Formula & Case & Theory & Remark & Result \\
\hline
SrZrO$_{3}$ (perovskite, 8 f.u.) with Y-for-Zr substitution (×1) and interstitial H (×1) & lowest arrangement found, stress-free, space group P1 & r2SCAN+rVV10 & not checked against measurements & Δr$_{max}$(O) from the ideal site 0.81 angstrom; mean H–X distance (X = bonded atom) 0.991 angstrom; shortest H–ligand distance 0.991 angstrom; effective co-ordination number of hydrogen 1 \\
BaZrO$_{3}$ (perovskite, 8 f.u. cell, 1 Ge in place of Zr) & stress-free, space group Pm-3m & r2SCAN+rVV10 & not checked against measurements; its symmetry isn't settled & Δr$_{max}$(O) from the ideal site 0.10 angstrom \\
perovskite KTaO3 with 6 Nb for Ta in 8 formula units & one quasi-random cell, stress-free, space group Cm & r2SCAN+rVV10 & not checked against measurements; one mode may be slightly unstable & Δr$_{max}$(O) from the ideal site 0.01 angstrom \\